SiCl4 adsorbed on Si-terminated CoSi2(111) precovered with 2.7 Me-amd per nm², 1.49 nm² cell, Me-amd: N,N'-dimethylacetamidinate
functional: rev-vdW-DF2
remark: the layer has a lower arrangement that the search missed
net QTAIM charge on the adsorbate: -0.09 e
change in work function due to adsorption: 0.37 eV
wavenumber of the stiffest harmonic adsorbate mode: 585 cm-1

CHOH on Ru(0001) in the presence of preadsorbed acac (2.5 ligands/nm²), 1.59 nm² cell, acac: acetylacetonate
functional: rev-vdW-DF2
net QTAIM charge on the adsorbate: -0.44 e
change in work function due to adsorption: -0.21 eV
wavenumber of the stiffest harmonic adsorbate mode: 3098 cm-1

CHOH/Ir(211) precovered with hfac at a density of 1.6 nm⁻², 1.82 nm² cell, hfac: hexafluoroacetylacetonate
functional: rev-vdW-DF2
net QTAIM charge on the adsorbate: -0.02 e
change in work function due to adsorption: -0.04 eV
wavenumber of the stiffest harmonic adsorbate mode: 3508 cm-1

CH3 adsorbed on Al-terminated γ-TiAl(110) precovered with 3.7 CH3CH(CH3)O per nm², A = 1.37 nm²
functional: rev-vdW-DF2
remark: the search may have missed a lower arrangement of the layer
net QTAIM charge on the adsorbate: -0.76 e
change in work function due to adsorption: 0.19 eV
wavenumber of the stiffest harmonic adsorbate mode: 2997 cm-1

Mo(cyclo[C(CH2)CHCHCHCHCH])(PhMe) adsorbed on Mo(110) precovered with 9.1 O per nm², A = 1.75 nm²
functional: rev-vdW-DF2
net QTAIM charge on the adsorbate: -0.63 e
change in work function due to adsorption: -1.30 eV
wavenumber of the stiffest harmonic adsorbate mode: 3135 cm-1

Rh(C2H4)2(acac) adsorbed on Rh(111) precovered with 1.3 acac per nm², 1.57 nm² cell, acac: acetylacetonate
functional: rev-vdW-DF2
net QTAIM charge on the adsorbate: -0.39 e
change in work function due to adsorption: -0.55 eV
wavenumber of the stiffest harmonic adsorbate mode: 3108 cm-1

GaMe3 adsorbed on AlN(10-10), with one OH on each top Al and one H on each top N, molecularly adsorbed at 1.08 per nm²
functional: r2SCAN+rVV10
remark: the surface is metastable, as it has a lower form
net atoms-in-molecules (Bader) charge on the adsorbate: -0.05 e
change in vacuum level on adsorption: 0.57 eV

RuF5 adsorbed on Ru/Si-terminated CsCl-type RuSi(110) precovered with 7.2 CH3 per nm², A = 0.97 nm²
functional: rev-vdW-DF2
remark: the surface itself rearranges; the layer rearranges into a higher form than its reference, and a lower one may exist
net QTAIM charge on the adsorbate: -2.19 e
change in work function due to adsorption: 0.94 eV
wavenumber of the stiffest harmonic adsorbate mode: 593 cm-1

Pt(111) with adsorbed Pt(C2H5)F5
functional: rev-vdW-DF2
net QTAIM charge on the adsorbate: -1.06 e
ΔΦ upon adsorption (1 adsorbate per 1.29 nm²): 0.87 eV
wavenumber of the stiffest harmonic adsorbate mode: 3048 cm-1

SiH3Cl adsorbed on Si-terminated MnP-type RhSi(011) (axes b < a < c) precovered with 10.1 F per nm², 1.58 nm² cell
functional: rev-vdW-DF2
remark: the surface itself rearranges; the layer rearranges into a lower form than its reference; an adsorbed state may be short-lived; the layer has a lower arrangement that the search missed; may include a further rebuilding of the surface
net QTAIM charge on the adsorbate: 0.12 e
change in work function due to adsorption: -0.56 eV
wavenumber of the stiffest harmonic adsorbate mode: 2256 cm-1

MoCl5 on the clean bixbyite In2O3(111) surface, molecularly adsorbed at 0.56 per nm²
functional: r2SCAN+rVV10
remark: partly dissociated, with a bond stretched by over 18%; at best metastable, as a reacted form is lower in r2SCAN+rVV10; a bond of the surface opens
net atoms-in-molecules (Bader) charge on the adsorbate: -0.38 e
change in vacuum level on adsorption: 0.67 eV
absolute net spin population of the adsorbate from Hirshfeld analysis: 1.03 μ_B

AlEt3 adsorbed on GaN(0001), with OH on three in four of the top Ga atoms and H2O on the rest, coverage 0.95 per nm², intact
functional: r2SCAN+rVV10
remark: the slab has an unscreened polarization field; the surface is metastable, as it has a lower form; at best metastable, as a reacted form is lower in r2SCAN+rVV10
net atoms-in-molecules (Bader) charge on the adsorbate: 0.09 e
change in vacuum level on adsorption: 0.68 eV